DFT results

Compound, Symmetry, Method, Result
Ga2InPAs2, I-4m2, HSE06@PBE, computed energy band gap 1.1 eV
TaSTe, R3m, DFT (LDA), DOS within ~0.2 eV of E_F 0.983 states/eV per atom; average electron speed at the Fermi level 2.088 10⁵ m/s